compound  symmetry  functional  shear modulus [GPa]  Young's modulus [GPa]  experiment
Ga2Co3Fe3  Pmmm  DFT-r2SCAN  84  218  -
PdScB  Pmmm  DFT-r2SCAN  80  205  -
AlCr2LiSi2  P4mm  DFT-r2SCAN  44  112  -
Zr6MnRu3Al2O2  R-3m  DFT-r2SCAN  92  233  -
BeSrO2  I-42d  DFT-r2SCAN  58  151  -
CuNi3Ge3Si  Pm  r2SCAN+rVV10  55  145  -
TlFeO3  R3m  DFT-r2SCAN  53  144  -
Ba2TiTaO6  P4/mmm  DFT-r2SCAN  110  272  -
LiHfMnH6  F-43m  DFT-r2SCAN  86  208  -
K2ZnSi  Cmcm  DFT-r2SCAN  10  25  -
Al2Mn3V  P-3m1  DFT-r2SCAN  80  194  -
PbCl2  Fm-3m  DFT-r2SCAN  13  35  PbCl2 (orthorhombic, Pnma): shear modulus 10.24 GPa (298 K, Hill average of single-crystal constants, Brillouin scattering elastic constants)
Ba2HF3  Pn-3m  DFT-r2SCAN  25  64  -
TiMo6S8  R-3  DFT-PBEsol  43  113  -
AuCoO2  P6_3/mmc  DFT-r2SCAN  75  200  -
FeWSi  F-43m  DFT-r2SCAN  136  347  -